Sm2Au2In [Cmmm] by SOGGA11 → net magnetic moment μ 2.31 Bohr magnetons per atom
SrSiO3 [Pm-3m], -0.5% biaxial strain in the (001) plane by LDA → calculated energy gap 3.25 eV
LiNaBi$_2$S$_4$ [P2/m] by DSH → calculated min. direct gap 2.237 eV
NpF3 [P63/mmc] by SevenNet-0 (machine-learned potential) → average volume per atom 13.6 A^3/atom
Al$_5$P$_4$As [R$\bar{3}$m] by MACE-MPA-0 (machine-learned potential) → bulk modulus B 94 GPa
Pt$_2$Ga$_2$Sn [P$\bar{3}$m1] by PET-OMat-S (machine-learned potential) → single-crystal elastic constant C44 34.95 GPa, ν (Hill average) 0.375, v$_L$ (polycrystal) 3.735 km/s, polycrystalline transverse sound velocity 1.669 km/s, Debye temperature from elastic constants 210.7 K
NaNiTl$_2$F$_6$ [I4/mmm] by SOGGA → net magnetic moment μ 0.10 Bohr magnetons per atom
PdTe$_2$ [Pa$\bar{3}$] by LDA → G$_{VRH}$ 31.68 GPa, VRH-averaged elastic modulus E 85.81 GPa, single-crystal elastic constant C11 141.4 GPa, single-crystal elastic constant C12 76.55 GPa, single-crystal elastic constant C44 31.20 GPa, ν (Hill average) 0.354